{"formula": "Cl(ads) on Ni(111)", "xc": "rev-vdW-DF2", "zero-point energy change on adsorption [eV]": 0.03, "net Bader charge on the adsorbate [e]": -0.45, "work function change on adsorption (one adsorbate per 0.85 nm²) [eV]": -0.05, "highest harmonic wavenumber of the adsorbate [cm-1]": 235}
{"formula": "polar orthorhombic (Pca2_1) ZrO2, Ge on 6.25% of cation sites, uncompensated O vacancies on 1.56% of O sites", "case": "cell and ions relaxed to zero stress, single Zr30Ge2O63 SQS cell", "xc": "r2SCAN+rVV10", "density [g/cm³]": 5.948, "effective polar phonon frequency [cm-1]": 294}
{"formula": "alpha-quartz SiO2", "case": "pair made of Si-site B and O-site C, charge 0, spin 1/2, about C1 symmetry, nucleus: O with 1 C at 1.38 Å and 1 Si at 1.63 Å, 1.38 Å from the atom with the most spin", "xc": "DD-PBE0 on HSE06 geometries", "isotropic ¹⁷O hyperfine coupling a [MHz]": -19.1, "axial ¹⁷O hyperfine coupling b (A∥ = a + 2b) [MHz]": -20.7, "quadrupole coupling eQVzz/h of ¹⁷O [MHz]": -9.87, "net spin on the atom (in its Voronoi cell) [electrons]": 0.108}
{"formula": "freestanding Hf0.5Zr0.5O2 membrane with (100) faces and 8 cation layers, derived from the tetragonal P42/nmc polymorph", "case": "indexing basis (a, b, c) = (3.6, 3.6, 5.2) Å, interleaved Hf and Zr planes, 1×2 surface mesh, both faces bare", "xc": "one-shot HSE06 on r2SCAN+rVV10 orbitals and geometries", "remark": "not checked against measurements", "energy of the crystal that it was cut from relative to the bulk monoclinic (P21/c) phase [meV per cation]": 125.5}
{"formula": "Si dangling bond (backed by two Si and one O) with B in place of the Si near the interface of Al2O3 on Si(001)", "case": "0.6 Å from the bottom Al2O3/Si(001) interface (interface 2), on the Si side", "xc": "HISS", "remark": "one site in one model; not checked against measurements", "passivation reaction energy (negative if exothermic) exchanging atoms with α-rhombohedral B and Si (Fermi level at mid-gap of Si) [eV]": -0.22}
{"formula": "an S vacancy near the interface of amorphous HfO2 on monolayer MoS2", "case": "1.5 Å into the monolayer MoS2 from interface 1, total charge 0, reaction: the S vacancy + H2 → 2 H on its cations", "xc": "HISS", "remark": "one path at one site in one model; a lower spin state wasn't relaxed; not checked against measurements", "energy of the initial state relative to the neutral site alone and H2 in the gas [eV]": 0.31, "energy of the transition state relative to the neutral site alone and H2 in the gas [eV]": 0.45, "energy of the final state relative to the neutral site alone and H2 in the gas [eV]": -0.39}
{"formula": "Si(111) surface with each topmost Si atom bonded to one H atom", "case": "etch step (*Si)3SiH + F(g) → (*Si)3Si• + HF(g) (F• taking H), supercell cross-section 1.15 nm²", "xc": "r2SCAN+rVV10", "change in the cell's outward dipole (after the step, with any gaseous product gone, from the surface before the step) [e Å]": 0.00}
{"formula": "amorphous indium gallium zinc oxide with an atomic ratio of In:Ga:Zn = 2:1:1", "case": "10 non-hydroxyl O atoms (those within 4 Å of the defect) at interstitial H (charge +1; as a hydroxyl; nearest metals In at 2.5 Å, Ga at 2.7 Å, In at 2.7 Å, In at 2.8 Å and In at 3.1 Å)", "xc": "r²SCAN", "remark": "not checked against measurements; a learned potential made the glass; without the cell's charged background, about 0.2 eV higher per unit of positive charge", "mean initial-state O 1s binding-energy shift (relative to the same atoms without the defect) [eV]": 0.11}
{"formula": "rutile SnO2", "case": "Sn-site Mg, charge +1, spin 3/2, about Cs symmetry, nucleus: Sn with 6 O at 2.02 to 2.08 Å, 4.26 Å from the atom with the most spin, mean of 2 alike", "xc": "DD-PBE0 on HSE06 geometries", "remark": "a lower, rearranged state exists; the ground state is unsure; the isotropic part lacks core polarization", "isotropic ¹¹⁹Sn hyperfine coupling a [MHz]": 7.58, "axial ¹¹⁹Sn hyperfine coupling b (A∥ = a + 2b) [MHz]": -0.15}
{"formula": "SiCl3N(C(CH3)(NCH3))(CH3) adsorbed on Si-terminated MnP-type RhSi(011) (axes b < a < c)", "xc": "r2SCAN+rVV10//rev-vdW-DF2", "remark": "the same calculation in rev-vdW-DF2 missed its lab check; a lower, chelated state may have been missed", "adsorption energy (negative if bound) [eV]": -1.54, "formation energy (against CH4(g), NH3(g), SiH4(g), HCl(g) and H2(g)) [eV]": 0.39}
{"formula": "amorphous phase of InGaZnO4 (3 K/ps quench)", "case": "In atom (bonded to 6 O; 3.29 Å from the defect) at interstitial H (charge +1; as a hydroxyl; nearest metals Zn at 2.4 Å, Zn at 2.5 Å, In at 2.6 Å, Ga at 2.9 Å and In at 3.0 Å)", "xc": "r²SCAN", "remark": "such values missed their lab check, which had only other elements; a learned potential made the glass; includes a lasting rearrangement of the glass", "quadrupole coupling C_Q of ¹¹⁵In [MHz]": 130, "field-gradient asymmetry η": 0.45}
{"formula": "CO2 adsorbed on CO-precovered Ru(0001) with 9.8 CO per nm²", "case": "cell cross-section 1.02 nm^2", "xc": "RPBE//rev-vdW-DF2", "remark": "the same calculation in rev-vdW-DF2 missed its lab check on clean surfaces", "adsorption energy (negative if bound) [eV]": 0.27}
{"formula": "the aqueous cleavage of the Si-N bond of SiH(NH2)2-NHSiH3 (a cluster model of hydrogen-rich nitride or polysilazane) by HF2⁻", "case": "3 further explicit waters, etchant at 1 mol/L, associative path", "xc": "ωB97M-V/C-PCM//B3LYP-D4", "remark": "this method missed its lab check", "Gibbs energy of the third intermediate relative to the separated reactants (adduct, 25 °C) [kJ/mol]": 29.4, "Gibbs energy of the fourth transition state relative to the separated reactants (Si-N breaks, 25 °C) [kJ/mol]": 42.3, "Gibbs energy of the product complex relative to the separated reactants (25 °C) [kJ/mol]": -40.6}
{"formula": "Rh/Rh(111), single adatom at an A-type step with alternating Rh and Cu edge atoms", "xc": "transition-state theory on r2SCAN+rVV10 with PBEsol's prefactor", "remark": "this method missed its lab check on barriers; the program warned about an electronic state; the slab's magnetism may be an artefact; the added element's arrangement is assumed", "rate per path of descending the step by a hop (25 °C) [s⁻¹]": 0.025, "rate per path of descending the step by a hop (100 °C) [s⁻¹]": 15, "rate per path of descending the step by a hop (250 °C) [s⁻¹]": 23000, "rate per path of descending the step by a hop (400 °C) [s⁻¹]": 1.3e+06}
{"formula": "Cu", "sg": "Fm-3m", "case": "interstitial-substitutional N-S pair (S on the Cu site), 108-atom host supercell", "xc": "RPBE on rescaled r2SCAN geometries", "remark": "not checked against measurements; only an order of magnitude, with no vibrational entropy", "log10 of the equilibrium pairing constant (the pairs' concentration over the product of the lone atoms', all per host atom, in dilute solution at 100 °C)": 3.1, "log10 of the equilibrium pairing constant (the pairs' concentration over the product of the lone atoms', all per host atom, in dilute solution at 400 °C)": 2.1}
{"formula": "gas-phase reaction Si(SiH3)F3 → SiF3 + SiH3", "xc": "a collision-limit estimate on ωB97M-V//PBE0-D3(BJ)", "remark": "not checked against measurements", "log10 of an upper bound on the high-pressure rate constant in s⁻¹ (200 °C)": -20.4, "log10 of an upper bound on the high-pressure rate constant in s⁻¹ (300 °C)": -13.7, "log10 of an upper bound on the high-pressure rate constant in s⁻¹ (400 °C)": -9.0}